Computed values

According to PET-OMat-S (machine-learned potential), LaIrGe2Sn (I4mm) has a second-order elastic constant C44 of 23.48 GPa, a Poisson's ratio νH in the Hill approximation of 0.336, a longitudinal wave speed cL in a polycrystal of 3.934 km s⁻¹, a transverse sound velocity vt of the polycrystalline aggregate of 1.955 km s⁻¹ and a θD^el of 232.6 K.
According to SevenNet-0 (machine-learned potential), GaHf4P (I422) has a second-order elastic constant C44 of 57.09 GPa, a Poisson's ratio νH in the Hill approximation of 0.358, a longitudinal wave speed cL in a polycrystal of 4.141 km s⁻¹, a transverse sound velocity vt of the polycrystalline aggregate of 1.948 km s⁻¹ and a θD^el of 245.2 K.
At the SevenNet-0 (machine-learned potential) level, AuNiTi2 (P4mm) shows a second-order elastic constant C44 of 40.09 GPa, a Poisson's ratio νH in the Hill approximation of 0.419, a longitudinal wave speed cL in a polycrystal of 4.291 km s⁻¹, a transverse sound velocity vt of the polycrystalline aggregate of 1.599 km s⁻¹ and a θD^el of 217.8 K.
According to SevenNet-0 (machine-learned potential), Li3SbS3Te (R3m) has a second-order elastic constant C44 of 5.78 GPa, a Poisson's ratio νH in the Hill approximation of 0.309, a longitudinal wave speed cL in a polycrystal of 2.562 km s⁻¹, a transverse sound velocity vt of the polycrystalline aggregate of 1.347 km s⁻¹ and a θD^el of 139.8 K.
According to PET-OMat-S (machine-learned potential), Zn6CdPbSe8 (P-42m) (remark: doubtful: the cell is unstable against strain in DFT) has a second-order elastic constant C44 of 2.53 GPa and a Poisson's ratio νH in the Hill approximation of 0.426.
According to PET-OMAD-S (machine-learned potential), HfYGe (P4/nmm) has a second-order elastic constant C44 of 45.88 GPa, a Poisson's ratio νH in the Hill approximation of 0.270, a longitudinal wave speed cL in a polycrystal of 4.158 km s⁻¹, a transverse sound velocity vt of the polycrystalline aggregate of 2.334 km s⁻¹ and a θD^el of 275.7 K.
At the SevenNet-0 (machine-learned potential) level, GaZnMg4 (P4/mmm) shows a second-order elastic constant C44 of 13.50 GPa, a Poisson's ratio νH in the Hill approximation of 0.408, a longitudinal wave speed cL in a polycrystal of 4.085 km s⁻¹, a transverse sound velocity vt of the polycrystalline aggregate of 1.607 km s⁻¹ and a θD^el of 199.3 K.
According to PET-OMAD-S (machine-learned potential), LaCaAsTe (R3m) has a second-order elastic constant C44 of 34.45 GPa, a Poisson's ratio νH in the Hill approximation of 0.268, a longitudinal wave speed cL in a polycrystal of 3.745 km s⁻¹, a transverse sound velocity vt of the polycrystalline aggregate of 2.108 km s⁻¹ and a θD^el of 224.4 K.
At the MACE-MPA-0 (machine-learned potential) level, ordered Hf0.25Ti0.5Zr0.25N (P3m1) shows a second-order elastic constant C44 of 119.5 GPa, a Poisson's ratio νH in the Hill approximation of 0.245, a longitudinal wave speed cL in a polycrystal of 7.476 km s⁻¹, a transverse sound velocity vt of the polycrystalline aggregate of 4.343 km s⁻¹ and a θD^el of 650.6 K.
According to PET-OMat-S (machine-learned potential), Al6ZrHf2 (P6/mmm) has a second-order elastic constant C44 of 77.72 GPa, a Poisson's ratio νH in the Hill approximation of 0.268, a longitudinal wave speed cL in a polycrystal of 5.472 km s⁻¹, a transverse sound velocity vt of the polycrystalline aggregate of 3.082 km s⁻¹ and a θD^el of 390.9 K.
According to DFT-PBEsol, ScCo2In (Fm-3m) has a second-order elastic constant C44 of 95.04 GPa, a Poisson's ratio νH in the Hill approximation of 0.268, a longitudinal wave speed cL in a polycrystal of 5.682 km s⁻¹, a transverse sound velocity vt of the polycrystalline aggregate of 3.199 km s⁻¹ and a θD^el of 436.7 K.
According to DFT-PBEsol, Rb2HgTe (Fm-3m) has a second-order elastic constant C44 of 12.32 GPa, a Poisson's ratio νH in the Hill approximation of 0.256, a longitudinal wave speed cL in a polycrystal of 2.243 km s⁻¹, a transverse sound velocity vt of the polycrystalline aggregate of 1.285 km s⁻¹ and a θD^el of 126.3 K.